When Li2MgGeO4 (Pc) is calculated with r2SCAN meta-GGA, the r2SCAN electronic dielectric constant is 2.79.